Computed values

| Crystal | Case | Functional | Remark | Result |
|---|---|---|---|---|
| hydroxylated α-Al2O3(0001) (15.3 bridging OH/nm²) | Cl atom (bonded to Ga; accepting 2 H bonds from O) of intact adsorbed GaCl, at a coverage of 0.73/nm² | r2SCAN ΔSCF on r2SCAN+rVV10 geometries | not checked against measurements; partly dissociated, with a bond stretched by over 18% | core-level Cl 2p3/2 binding-energy shift (relative to Cl bonded to Ga in gaseous GaCl) -3.31 eV; initial-state part of the Cl 2p3/2 shift (relative to Cl bonded to Ga in gaseous GaCl) -2.17 eV; final-state (screening) part of the Cl 2p3/2 shift (relative to Cl bonded to Ga in gaseous GaCl) -1.14 eV |
| p(2×2) asymmetric-dimer reconstruction of clean Si(100) | Cl atom (in Cl4Ta; bonded to Ta, and to Si of the surface) of reacted TaCl5 (split into Cl4Ta (on Si) and Cl (on Si)), at a coverage of 0.85/nm² | HSE06 ΔSCF on r2SCAN+rVV10 geometries | not checked against measurements; other products may be lower | core-level Cl 2p3/2 binding-energy shift (relative to Cl bonded to Ta in gaseous TaCl5, the mean over its unlike such atoms) -1.35 eV |
| uncovered (110) face of molybdenum | Cl atom (bonded to 3 Mo of the surface) of reacted MoO2Cl2 (split into ClMo (on Mo), 2 × O (on Mo) and Cl (on Mo)), at a coverage of 0.89/nm² | PBEsol ΔSCF on r2SCAN+rVV10 geometries | not checked against measurements; other products may be lower | core-level Cl 2p3/2 binding-energy shift (relative to Cl bonded to Mo in gaseous MoO2Cl2, after adding the adsorbate-free surface's work function) -2.42 eV |
| uncovered (0001) face of ruthenium | Cl atom (bonded to 3 Ru of the surface) of reacted Si(nPr)Cl3 (split into C3H7Cl2Si (on Ru) and Cl (on Ru)), at a coverage of 0.99/nm² | RPBE ΔSCF on r2SCAN+rVV10 geometries | not checked against measurements; other products may be lower | core-level Cl 2p3/2 binding-energy shift (relative to Cl bonded to Si in gaseous Si(nPr)Cl3, after adding the adsorbate-free surface's work function) -2.21 eV |
| silanol-terminated SiO2 (α-cristobalite, (101) face) with 4.9 single ≡Si–OH sites per nm² | Cl atom (in Cl3HOW; bonded to W; one of 2 alike) of the adsorbed product of the step O-WCl4* + H2O → O-WCl3(OH)* + HCl (earlier: WCl5 binds at O-H and loses Cl as HCl), at a coverage of 0.61/nm² | PBEsol ΔSCF on r2SCAN+rVV10 geometries | not checked against measurements; the product may have lower forms | core-level Cl 2p3/2 binding-energy shift (relative to Cl bonded to H in gaseous HCl) -2.59 eV |
| uncovered (111) face of iridium | Cl atom (in CH3Cl2Si; bonded to Si, and to Ir of the surface) of reacted SiMeCl3 (split into CH3Cl2Si (on Ir) and Cl (on Ir)), at a coverage of 0.98/nm² | r2SCAN ΔSCF on r2SCAN+rVV10 geometries | not checked against measurements; other products may be lower | core-level Cl 2p3/2 binding-energy shift (relative to Cl bonded to Si in gaseous SiMeCl3, after adding the adsorbate-free surface's work function) -1.91 eV; initial-state part of the Cl 2p3/2 shift (relative to Cl bonded to Si in gaseous SiMeCl3, after adding the adsorbate-free surface's work function) 1.06 eV; final-state (screening) part of the Cl 2p3/2 shift (relative to Cl bonded to Si in gaseous SiMeCl3, after adding the adsorbate-free surface's work function) -2.97 eV |
| bare RuAl(110) | Cl atom (in Cl2Si; bonded to Si; one of 2 alike) of reacted Si2Cl6 (split into Cl3Si2 (on Ru) and 3 × Cl (on Al and Ru)), coverage 1.00 per nm² | r2SCAN ΔSCF on r2SCAN+rVV10 geometries | not checked against measurements; other products may be lower | core-level Cl 2p3/2 binding-energy shift (relative to Cl bonded to Si in gaseous Si2Cl6, after adding the adsorbate-free surface's work function) -2.98 eV; initial-state part of the Cl 2p3/2 shift (relative to Cl bonded to Si in gaseous Si2Cl6, after adding the adsorbate-free surface's work function) -0.83 eV; final-state (screening) part of the Cl 2p3/2 shift (relative to Cl bonded to Si in gaseous Si2Cl6, after adding the adsorbate-free surface's work function) -2.15 eV |
| bare Rh(111) | Cl atom (in Cl3Ti; bonded to Ti, and to Rh of the surface; one of 2 alike) of the adsorbed product of the step TiCl4 → TiCl3* + Cl*, coverage 1.01 per nm² | PBEsol ΔSCF on r2SCAN+rVV10 geometries | not checked against measurements; the product may have lower forms | core-level Cl 2p3/2 binding-energy shift (relative to Cl bonded to Ti in gaseous TiCl4, after adding the adsorbate-free surface's work function) -2.14 eV |
| clean NiSi(010) (Pnma setting, b the shortest axis) | Cl atom (in Cl3Si; bonded to Si, and to Ni of the surface) of reacted SiCl4 (split into Cl3Si (on Ni and Si) and Cl (on Si)), at a coverage of 0.89/nm² | RPBE ΔSCF on r2SCAN+rVV10 geometries | not checked against measurements; the thin slab distorts; the surface is metastable, as it has a lower form; other products may be lower | core-level Cl 2p3/2 binding-energy shift (relative to Cl bonded to Si in gaseous SiCl4, after adding the adsorbate-free surface's work function) -2.55 eV |
| non-crystalline Si3N4 functionalized with NH2 at 4.3 groups/nm² and NH at 4.3 groups/nm² | Cl atom (bonded to Cl; accepting an H bond from N) of intact adsorbed Cl2, at a coverage of 0.86/nm² | HSE06 ΔSCF on r2SCAN+rVV10 geometries | not checked against measurements; one small patch, and a learned potential made the glass; the surface is metastable, as it has a lower form; less sure, as electrons probably drifted into a level that the hole pulls down | core-level Cl 2p3/2 binding-energy shift (relative to Cl bonded to Cl in gaseous Cl2) -5.80 eV |
| clean monoclinic HfO2(-111) surface | Cl atom (in Cl2Hf; bonded to Hf) of the adsorbed product of the step HfCl3* → HfCl2* + Cl* (earlier: HfCl4 dissociates at its bond to Cl), at a coverage of 0.76/nm² | HSE06 ΔSCF on r2SCAN+rVV10 geometries | not checked against measurements; the product may have lower forms | core-level Cl 2p3/2 binding-energy shift (relative to Cl bonded to Hf in gaseous HfCl4) -2.31 eV |
| (10-10) surface of AlN with one OH group bound to each outermost aluminum atom and one hydrogen atom to each outermost nitrogen atom | Cl atom (in Cl3Si; bonded to Si; one of 3 alike) of reacted SiCl4 (split into Cl3Si (on O) and Cl (with no bond to the surface)), at a coverage of 1.08/nm² | r2SCAN ΔSCF on r2SCAN+rVV10 geometries | not checked against measurements; the surface is metastable, as it has a lower form; other products may be lower | core-level Cl 2p3/2 binding-energy shift (relative to Cl bonded to Si in gaseous SiCl4) -2.19 eV; initial-state part of the Cl 2p3/2 shift (relative to Cl bonded to Si in gaseous SiCl4) -1.28 eV; final-state (screening) part of the Cl 2p3/2 shift (relative to Cl bonded to Si in gaseous SiCl4) -0.91 eV |